{"compound": "OH-terminated amorphous Al2O3 (7.2 OH nm⁻²)", "system": "reaction MoCp2H2 → MoH(C5H5)2* + H* (MoCp2H2 = bis(cyclopentadienyl)dihydridomolybdenum), A = 1.11 nm² per cell", "method": "ωB97M-V//r2SCAN+rVV10", "remark": "not checked against measurements; one patch of a glass that a learned potential made; the slab has a lower form", "reaction energy before product desorption, relative to the separated reactants [eV]": 0.56}
{"compound": "dissociation of adsorbed AlH(CH3)2Cl into adsorbed AlH(CH3)2 and Cl on the Al/Sc-terminated Al3Sc(111) surface", "method": "harmonic transition-state theory on rev-vdW-DF2", "remark": "this method missed its lab check on barriers; no saddle, as the path falls straight to the products", "log10 of the forward rate constant in s⁻¹ at 200 °C": 10.5, "log10 of the forward rate constant in s⁻¹ at 300 °C": 10.7, "log10 of the forward rate constant in s⁻¹ at 400 °C": 10.9, "300 °C reverse rate constant per site at unit coverages, log10(k/s⁻¹)": 9.7}